Simulation summary

Compound & Symmetry & System & Method & Theoretical minimum direct energy gap [eV] \\
\hline
ScZnAlO4 & R3m & -3.6% biaxial strain in the (0001) plane & HSE06 & 5.080 \\